* a single In adatom at a B step (with a triangular microfacet) of Au(111): transition-state theory on RPBE with r²SCAN+rVV10's prefactor (remark: the same calculation in r2SCAN+rVV10 missed its lab check on barriers) interlayer mass-transport rate per path, hopping mechanism, downward, at 25 °C 5e+09 s⁻¹, interlayer mass-transport rate per path, hopping mechanism, downward, at 100 °C 1.4e+10 s⁻¹
* isolated Bi adatom at the A step of stepped Ir(111) (square microfacet): transition-state theory on r²SCAN+rVV10 (remark: this method missed its lab check on barriers) interlayer mass-transport rate per path, hopping mechanism, downward, at 25 °C 7.2e+08 s⁻¹, interlayer mass-transport rate per path, hopping mechanism, downward, at 100 °C 3.2e+09 s⁻¹, interlayer mass-transport rate per path, hopping mechanism, downward, at 250 °C 1.8e+10 s⁻¹, interlayer mass-transport rate per path, hopping mechanism, downward, at 400 °C 4.6e+10 s⁻¹
* isolated Sn adatom at the A step of stepped Pd(111) (square microfacet): transition-state theory on PBEsol (remark: the same calculation in r2SCAN+rVV10 missed its lab check on barriers) interlayer mass-transport rate per path, hopping mechanism, downward, at 25 °C 56 s⁻¹, interlayer mass-transport rate per path, hopping mechanism, downward, at 100 °C 7100 s⁻¹, interlayer mass-transport rate per path, hopping mechanism, downward, at 250 °C 1.8e+06 s⁻¹, interlayer mass-transport rate per path, hopping mechanism, downward, at 400 °C 3.8e+07 s⁻¹
* a single Bi adatom at a close-packed step of W(110): transition-state theory on r²SCAN+rVV10 (remark: this method missed its lab check on barriers; the slab's magnetism may be an artefact) interlayer mass-transport rate per path, hopping mechanism, downward, at 25 °C 0.23 s⁻¹, interlayer mass-transport rate per path, hopping mechanism, downward, at 100 °C 85 s⁻¹, interlayer mass-transport rate per path, hopping mechanism, downward, at 250 °C 70000 s⁻¹, interlayer mass-transport rate per path, hopping mechanism, downward, at 400 °C 2.9e+06 s⁻¹
* single niobium adatom at a close-packed step of Pt(100): transition-state theory on r²SCAN+rVV10 (remark: this method missed its lab check on barriers; the adatom is metastable, as it's lower once it enters or rearranges the surface; the program warned about an electronic state) interlayer mass-transport rate per path, hopping mechanism, downward, at 25 °C 4e-23 s⁻¹, interlayer mass-transport rate per path, hopping mechanism, downward, at 100 °C 4.3e-16 s⁻¹, interlayer mass-transport rate per path, hopping mechanism, downward, at 250 °C 4.5e-08 s⁻¹, interlayer mass-transport rate per path, hopping mechanism, downward, at 400 °C 0.0012 s⁻¹